{"formula": "SiO₂/Si(001) (model 2)", "case": "Si dangling bond (backed by three Si, a model of the Pb1 centre) near the interface, 1.1 Å into the Si from interface 2, total charge -1, reaction: Si-H + H in a bond of the channel → bare Si + H2", "xc": "HISS", "remark": "one path at one site in one model; the bonds that change differ from those named; the same calculation in HSE06 missed its lab check", "energy of the initial state relative to the neutral dangling bond alone, H2 in the gas and an electron at the conduction edge of Si [eV]": 0.31, "energy of the transition state relative to the neutral dangling bond alone, H2 in the gas and an electron at the conduction edge of Si [eV]": 1.14, "energy of the final state relative to the neutral dangling bond alone, H2 in the gas and an electron at the conduction edge of Si [eV]": 0.31}